## monoclinic V2MgO2F8 [C2/m], ε_biax = +1% in the (001) plane
r²SCAN+D3(BJ) results
calculated lowest direct band-gap energy E_dir: 3.669 eV

## tetragonal cesium rubidium calcium antimonide (CsRbCa2Sb2) [P4mm], using the CsRbCa2Bi2 cell parameters
r2SCAN results
calculated lowest direct band-gap energy E_dir: 2.010 eV

## rhombohedral Sn5S2Se2Te [R3m]
GW (G₀W₀@r²SCAN) results
remark: doubtful
calculated lowest direct band-gap energy E_dir: 0.270 eV

## monoclinic ruthenium oxide (RuO4) [C2/c], under an applied pressure of 6 GPa
HSE06+D3 results
calculated lowest direct band-gap energy E_dir: 3.620 eV

## rhombohedral ordered ZnS0.75Te0.25 [R3m], under an applied pressure of 6 GPa
HSE06 results
calculated lowest direct band-gap energy E_dir: 1.322 eV

## tetragonal CClN [I4mm], under an applied pressure of 4 GPa
HSE06+D3 results
calculated lowest direct band-gap energy E_dir: 6.020 eV

## tetragonal ordered Cd0.8Zn0.2Se [I-4], ε_biax = -2.4% in the (001) plane
HSE06 results
calculated lowest direct band-gap energy E_dir: 1.590 eV
direction-averaged hole mass m_h (harmonic mean): 0.268 m₀
energy relative to the unstrained structure: 5.812 meV atom⁻¹
average of the two in-plane principal stresses (tension taken as positive): -1.320 GPa

## triclinic AlScCs2C4O12 [P-1]
HSE06 results
calculated lowest direct band-gap energy E_dir: 6.051 eV

## ZnGa2GeO6 [R3], on the lattice of ZnIn2GeO6
HSE06 results
calculated lowest direct band-gap energy E_dir: 3.205 eV

## wurtzite CdSe, +6.75% [0001]/[11-20] shear strain
DD-r²SCANH results
calculated lowest direct band-gap energy E_dir: 1.796 eV
measured: unstrained CdSe (α, P63mc): band gap = 1.74 eV (298 K)

## rhombohedral Ca2NCl [R-3m], +3% [1-100]/[11-20] shear strain
LDA results
calculated lowest direct band-gap energy E_dir: 2.203 eV

## orthorhombic ordered Sn0.5Ge0.5O2 [Cmmm], ε_biax = +1.2% in the (100) plane
evGW0@PBEsol results
calculated lowest direct band-gap energy E_dir: 2.839 eV

## BaSrAg2Sb2 [P-3m1]
HSEsol results
calculated lowest direct band-gap energy E_dir: 0.889 eV

## Cd6S2SeTe3 [Cm], +2% biaxial strain in the (001) plane
MS2 results
calculated lowest direct band-gap energy E_dir: 0.739 eV

## Pb5ZnSe6 [C2/m], +3% uniaxial strain along [001]
HSE12 results
calculated lowest direct band-gap energy E_dir: 1.349 eV

## tetragonal HgMgSi2P4 [I-4]
HISS results
calculated lowest direct band-gap energy E_dir: 2.441 eV
direction-averaged hole mass m_h (harmonic mean): 0.388 m₀